First-principles data

| Compound | Method | Remark | Energy of the quartet relative to the doublet [kJ/mol] |
|---|---|---|---|
| gaseous ZrF | PBE0-D3(BJ) | a ground state's spin is unsure | -10.5 |